DFT results

[r2SCAN meta-GGA] As on Ga's site near the interface of Al2O3 on As-terminated In0.5Ga0.5As(001), 8.4 Å into the In0.5Ga0.5As from interface 2, the lower As-terminated (001) face of In0.5Ga0.5As against Al2O3, at a site bonded to 4 As (remark: one site in one model; shallow levels aren't counted): q (E_VBM ≤ E_F ≤ E_CBM, In0.5Ga0.5As) = 1 e